Crystal & Symmetry & Case & Theory & Result \\
\hline
Sc$_3$In$_4$GaBAl$_3$N$_{12}$ & P3 & neutral indium-site vacancy (V$_{In}$) (site 3 of 4), 24-atom cell & PBEsol0 & theoretical gap between filled and empty levels 1.846 eV; net spin moment of the cell 3 μB; largest spin moment on one atom 0.652 μB \\
Pb$_2$SnSe$_3$ & C2/m & gallium-on-lead substitution (Ga$_{Pb}$) (site 2 of 2), 12.5% Ga & r2SCAN meta-GGA & theoretical gap between filled and empty levels 0.000 eV \\
In$_2$Al$_4$NAs$_5$ & P3m1 & - & DFT (PBE) & theoretical gap between filled and empty levels 0.000 eV \\
ordered AlAs$_{0.5}$Sb$_{0.5}$ & P3m1 & tellurium-on-arsenic substitution (Te$_{As}$), 1 in 9 & DFT (PBEsol) & theoretical gap between filled and empty levels 0.000 eV \\
Mo3InSe3 & P63/m & Bi substituting for In, 1 in 4 & RPBE & theoretical gap between filled and empty levels 0.000 eV \\
ZnHgSTe & Pmm2 & antimony-on-tellurium substitution (Sb$_{Te}$), 1 in 8 & HSEsol & theoretical gap between filled and empty levels 0.000 eV \\
In$_2$GaSbAs$_2$ & P3m1 & germanium-on-gallium substitution (Ge$_{Ga}$) (next to 3 As and 1 Sb), 1 in 6 & HSE06+D3(BJ)-ATM & theoretical gap between filled and empty levels 0.000 eV \\
ordered Si$_{0.5}$Ge$_{0.5}$ & Imm2 & under -1% of biaxial strain in the (001) plane ({100} on the underlying tetragonal axes) & SCAN & theoretical gap between filled and empty levels 0.166 eV \\
zirconium disulfide & - & selenium-on-sulfur substitution (Se$_{S}$) in a sheet, 1 in 24 & HSE06 hybrid DFT & theoretical gap between filled and empty levels 1.842 eV \\
beta-Sn3N4 & P63/m & C substituting for N (site 2 of 2), 1 in 16 & DFT (PBE) & theoretical gap between filled and empty levels 0.022 eV \\
trigonal Te & P3221 & neutral Te interstitial, 27-atom cell & PBE+D3(BJ) & theoretical gap between filled and empty levels 0.000 eV \\
YScN$_2$ & C2/m & carbon-on-nitrogen substitution (C$_{N}$) (next to 3 Sc and 3 Y), 16.7% C & DFT (PBEsol) & theoretical gap between filled and empty levels 0.000 eV \\
Ga$_4$P$_2$AsSb & P3m1 & silicon-on-antimony substitution (Si$_{Sb}$), 1 in 4 & PBE+D3 & theoretical gap between filled and empty levels 0.000 eV \\
ordered Cd$_{0.5}$Hg$_{0.5}$Se & Pmn2$_1$ & bismuth-on-selenium substitution (Bi$_{Se}$) (next to 1 Cd and 3 Hg), 6.25% Bi & DFT (PBE) & theoretical gap between filled and empty levels 0.000 eV \\
ordered MoS$_{0.5}$Te$_{1.5}$ & P3m1 & antimony-on-sulfur substitution (Sb$_{S}$), 1 in 4 & DFT-LDA & theoretical gap between filled and empty levels 0.000 eV \\
ordered GeS$_{0.5}$Te$_{0.5}$ & Cm & neutral tellurium interstitial (Te$_{i}$), 36-atom cell & HSE06 hybrid DFT & theoretical gap between filled and empty levels 0.159 eV \\
Sn$_4$Pt$_4$SbS$_{15}$ & P3m1 & - & MS2 & theoretical gap between filled and empty levels 0.000 eV \\
SnSi$_2$Ge$_3$ & Cm & neutral interstitial hydrogen atom (H$_{i}$), 36-atom cell & DFT (PBEsol) & theoretical gap between filled and empty levels 0.000 eV \\
shandite-type Co$_3$Sn$_2$S$_2$ & - & phosphorus-on-sulfur substitution (P$_{S}$), 1 in 8 & DFT (PBEsol) & theoretical gap between filled and empty levels 0.000 eV \\
ordered Sc$_{0.8}$Al$_{0.2}$N & C2/m & neutral nitrogen interstitial (N$_{i}$), 30-atom cell & DFT (PBEsol) & theoretical gap between filled and empty levels 0.000 eV \\
ordered Sn$_{0.125}$Ge$_{0.875}$ & I-42m & arsenic-on-tin substitution (As$_{Sn}$), 1 in 4 & DFT-LDA & theoretical gap between filled and empty levels 0.000 eV \\
SnGeSSe$_3$ & P3m1 & phosphorus-on-selenium substitution (P$_{Se}$) (site 3 of 3), 1 in 12 & DFT-LDA & theoretical gap between filled and empty levels 0.000 eV \\
zinc-blende InSb & F-43m & P substituting for Sb, 1 in 16 & DFT (PBEsol) & theoretical gap between filled and empty levels 0.000 eV \\
nadorite (PbSbO$_2$Cl) & - & copper-on-lead substitution (Cu$_{Pb}$), 1 in 6 & HSE06 hybrid DFT & theoretical gap between filled and empty levels 2.824 eV; net spin moment of the cell 1 μB; largest spin moment on one atom 0.732 μB \\
SnGe$_2$SeTe$_2$ & P3m1 & phosphorus-on-selenium substitution (P$_{Se}$), 1 in 4 & DFT-LDA & theoretical gap between filled and empty levels 0.000 eV \\
FeSbAs & Pmn21 & - & DFT (PBE) & theoretical gap between filled and empty levels 0.042 eV \\
epsilon-molybdenum trioxide & - & fluorine-on-oxygen substitution (F$_{O}$) (site 2 of 3), 4.17% F & DFT-LDA & theoretical gap between filled and empty levels 0.000 eV \\
Sn2PtS4Se2 & P3m1 & - & DFT-LDA & theoretical gap between filled and empty levels 0.040 eV \\
In8TeSSe6 & P3m1, no. 156 & neutral V_In defect (site 4 of 8), supercell of 48 atoms & PBEsol+D3 & theoretical gap between filled and empty levels 0.000 eV \\
Na$_2$Zn$_2$O$_3$ & P4$_3$2$_1$2 & nitrogen-on-oxygen substitution (N$_{O}$) (4-fold site), 1 in 12 & DFT (PBEsol) & theoretical gap between filled and empty levels 0.410 eV \\
SrAgAs & P6$_3$/mmc & neutral interstitial hydrogen atom (H$_{i}$), 24-atom cell & r2SCAN+rVV10 & theoretical gap between filled and empty levels 0.000 eV \\
lead(IV) sulfide & Ibam & indium-on-lead substitution (In$_{Pb}$), under +1% of biaxial strain in the (100) plane, 12.5% In & DFT (PBE) & theoretical gap between filled and empty levels 0.000 eV \\